Simulation summary

| formula | symmetry | system | method | remark | result |
|---|---|---|---|---|---|
| NbFeB | P-62m | - | r2SCAN | - | heat of formation -0.5 eV per atom |
| Bi3O4 | C2/c | - | r²SCAN+rVV10 | - | heat of formation -1.2 eV per atom |
| Nb6NiCu | Pm-3 | (221) surface | r2SCAN | - | surface formation energy 2.5 J m-2 |
| WCo4Pd5 | Cmmm | - | r2SCAN | the magnetic order is undecided | magnetic moment 0.8 μB/atom |
| TiRu2O7 | Pnna | - | r²SCAN+rVV10 | - | heat of formation -1.7 eV per atom |
| SnNb2O7 | Pnna | - | r²SCAN+rVV10 | - | theoretical electronic band gap 3.0 eV |
| V2MoO4 | Cc | - | r²SCAN+U | - | maximum altermagnetic spin splitting 0.29 eV; average altermagnetic (AM) splitting of opposite-spin bands 0.042 eV; energy of the lowest non-altermagnetic order relative to the lowest altermagnetic order 2.9 meV per magnetic atom |
| ZrTi2Fe2Rh3Sn3 | Imm2 | - | r2SCAN | - | theoretical density 8.70 g/cm³; energy relative to the most stable decomposition products 39 meV atom⁻¹; cohesive energy 5.16 eV per atom; DOS at E_F 0.57 per eV per atom |
| BaTi2Se5 | P-1 | - | r2SCAN | - | theoretical direct gap E_g^dir 0.85 eV |
| CoRh3O6 | Pna21 | - | r²SCAN+U | - | volume 11 Å3/atom |
| Mo9Ge | P-1 | - | r2SCAN | - | heat of formation 0.0 eV per atom |
| ScRhW3O12 | R-3 | (2-1-13) facet | r2SCAN | - | surface formation energy 0.7 J m-2 |